Computed values

SnGeSi10 (Cm), neutral Si vacancy (site 2 of 6), 36-atom cell, from the pure elements; SCAN (remark: doubtful: it includes the strain energy of another functional's geometry); ΔEf 2.5 eV